DFT results

When BaNiZn (space group P4/nmm) is calculated with r2SCAN+rVV10, the magnetic moment is 0.0 μB per atom.